Formula; Symmetry; Functional; Result
Se3S2; Cc; r²SCAN+rVV10 and r²SCAN; C46 2.1 GPa
CaAsP; C2; DFT (r2SCAN); "C44 35.8 GPa; C55 33.9 GPa; C66 35.1 GPa; C15 0.1 GPa; C25 -7.6 GPa; C35 -11.8 GPa"
SrAu2GeSe4; I222; r²SCAN+rVV10 and r²SCAN; "C11 80.6 GPa; C12 18.2 GPa; C13 33.0 GPa; C22 48.2 GPa; C23 24.2 GPa; C33 34.0 GPa"
Ta2O5; Cm; DFT (r2SCAN); "C11 298 GPa; C12 106 GPa; C13 82.2 GPa; C22 257 GPa; C23 66.5 GPa; C33 291 GPa"